OFR2 predicts that C6H2Br2N2O (P212121) has a mean electron mass of 4.70 m_e.
r2SCAN+D3(BJ) gives C<sub>6</sub>N<sub>6</sub>O<sub>3</sub> (P2<sub>1</sub>) ((001) in-plane biaxial strain of +2.25%) (remark: doubtful: the cell may not be fully relaxed) a mean electron mass of 2.75 m_e.
r2SCAN predicts that BaBiSe<sub>2</sub>F (P4/nmm) (+0.5% axial strain in the [110] direction) has a mean electron mass of 0.16 m_e.
TASK gives SnS<sub>2</sub> (R-3m) a mean electron mass of 0.54 m_e.
HSE06+D3(BJ) predicts that C<sub>7</sub>H<sub>8</sub>Te (P2<sub>1</sub>) (remark: doubtful) has a mean electron mass of 2.29 m_e.
r2SCAN predicts that Ag<sub>2</sub>ZnGa<sub>2</sub>S<sub>5</sub> (Cm) has a mean electron mass of 0.18 m_e.
PBEsol predicts that ordered ZnS<sub>0.25</sub>Te<sub>0.75</sub> (P-43m) (remark: doubtful) has a mean electron mass of 0.10 m_e.
rVV10 gives C<sub>11</sub>H<sub>17</sub>NO<sub>3</sub> (P1) (+0.75% axial strain in the [001] direction) (remark: doubtful) a mean electron mass of 5.01 m_e.
PBEsol gives In<sub>4</sub>SiO<sub>8</sub> (C2/m) a mean electron mass of 0.23 m_e.
r2SCAN gives Sc3Ag3ReSe8 (R-3m) (remark: doubtful) a mean electron mass of 0.74 m_e.
r2SCAN predicts that RbCrSe2O8 (P-3) (remark: doubtful) has a mean electron mass of 3.52 m_e.
v2-sregTM gives Sr<sub>2</sub>Sc<sub>2</sub>O<sub>5</sub> (P4/mmm) a mean electron mass of 0.77 m_e.
HSE06+D3 predicts that COS (R3m) ((10-10) in-plane biaxial strain of +1%) has a mean electron mass of 1.49 m_e.
GLLB-SC predicts that PbH3Cl (Cmc21) (at 1 GPa) has a mean electron mass of 0.48 m_e.
GLLB-SC gives C<sub>2</sub>H<sub>6</sub>Hg (P2<sub>1</sub>/c) (using the C<sub>2</sub>H<sub>6</sub>Zn cell parameters) a mean electron mass of 1.17 m_e.
r2SCAN predicts that Sc2S3 (Fddd) (at 1 GPa) (remark: doubtful) has a mean electron mass of 0.47 m_e.
HSE06 predicts that SnSi<sub>4</sub>O<sub>9</sub> (C2) (remark: doubtful) has a mean electron mass of 1.40 m_e.
r2SCAN predicts that P2Se3 (P-3m1) (remark: doubtful: the gap is so narrow that the bands may be inverted) has a mean electron mass of 0.10 m_e.
r2SCAN gives ordered Ga<sub>0.8</sub>Al<sub>0.2</sub>P (I-4m2) (remark: doubtful) a mean electron mass of 0.34 m_e.
OFR2 predicts that Sr4MgSe5 (I4/mmm) (on the lattice of Sr4MgS5) has a mean electron mass of 0.38 m_e.
HSE06 gives HfGeN<sub>2</sub>O (Cc) ((001) in-plane biaxial strain of -0.5%) a mean electron mass of 0.58 m_e.
optB88-vdW gives CaC2 (I4/mmm) (+3% biaxial strain in the (001) plane) a mean electron mass of 0.46 m_e.
BLYP gives HfS<sub>2</sub> (Pca2<sub>1</sub>) a mean electron mass of 0.82 m_e.
MVS gives Sr<sub>2</sub>Ca<sub>2</sub>SiGe (Imma) a mean electron mass of 0.41 m_e.